Simulation summary

* YVSbO₆ [#9]: r2SCAN+U mean V spin magnetic moment including the spin polarization it induces 1 Bohr magnetons
* Tl2MnTe2 [Ibam]: r2SCAN mean Mn spin magnetic moment including the spin polarization it induces 4.84 Bohr magnetons
* TiCoNiSi [#216]: r2SCAN (remark: With all its spins parallel, the crystal lies 52 meV per spin above this order in r2SCAN, which is far more than in the model. So its spins don't follow the model, and none of these values can be relied on) mean Co spin magnetic moment including the spin polarization it induces 1.53 Bohr magnetons
* BaEr₂NiO₅ [#71]: r2SCAN mean Ni spin magnetic moment including the spin polarization it induces 1.9 Bohr magnetons
* Ba₂SrBiO₆ [#148]: r2SCAN mean O spin magnetic moment including the spin polarization it induces 0.17 Bohr magnetons
* pyrochlore Gd₂Ir₂O₇: r2SCAN mean Gd spin magnetic moment including the spin polarization it induces 7.97 Bohr magnetons
* Ag₆RuCl₁₂ [#148]: r2SCAN mean Ru spin magnetic moment including the spin polarization it induces 1.99 Bohr magnetons
* LaMnRhP₂ [#119]: r2SCAN mean Mn spin magnetic moment including the spin polarization it induces 3.61 Bohr magnetons
* K₂MnV₄O₁₂ [#14]: r2SCAN+U mean Mn spin magnetic moment including the spin polarization it induces 5 Bohr magnetons
* V3Mn2Rh [P4/mmm]: r2SCAN (remark: may be wrong, to judge by measurements) mean Mn spin magnetic moment including the spin polarization it induces 2.75 Bohr magnetons
* FeIF₃ [#14]: r2SCAN+U mean Fe spin magnetic moment including the spin polarization it induces 5 Bohr magnetons
* Ba2NiPoO6 [C2/m]: r2SCAN+U mean Ni spin magnetic moment including the spin polarization it induces 2 Bohr magnetons
* CoAu₂F₈ [#12]: r2SCAN mean Co spin magnetic moment including the spin polarization it induces 3.62 Bohr magnetons
* BaMn₂As₂ [#139]: r2SCAN mean Mn spin magnetic moment including the spin polarization it induces 4.48 Bohr magnetons
* BaFe₂(P₂O₇)₂ [#2]: r2SCAN+U mean Fe spin magnetic moment including the spin polarization it induces 5 Bohr magnetons
* Li₇OsO₆ [#1]: r2SCAN mean Os spin magnetic moment including the spin polarization it induces 3 Bohr magnetons
* MnTaV2O8 [Cmmm]: r2SCAN+U mean Mn spin magnetic moment including the spin polarization it induces 4 Bohr magnetons, mean V spin magnetic moment including the spin polarization it induces 1 Bohr magnetons
* Ni₄AuIn [#216]: r2SCAN mean Ni spin magnetic moment including the spin polarization it induces 0.39 Bohr magnetons
* Na₂LiCrH₆ [#225]: r2SCAN mean Cr spin magnetic moment including the spin polarization it induces 3 Bohr magnetons
* Ca₂FePt₃Si₄ [#115]: r2SCAN mean Fe spin magnetic moment including the spin polarization it induces 2.35 Bohr magnetons
* AgAs₂O₆ [#15]: r2SCAN mean Ag spin magnetic moment including the spin polarization it induces 1 Bohr magnetons
* BaCu₃Pd₄O₁₂ [#204]: r2SCAN mean Cu spin magnetic moment including the spin polarization it induces 0.70 Bohr magnetons
* MnPO4 [P-1]: r2SCAN+U mean Mn spin magnetic moment including the spin polarization it induces 4 Bohr magnetons
* ZnMnS₂ [#156]: r2SCAN mean Mn spin magnetic moment including the spin polarization it induces 4.85 Bohr magnetons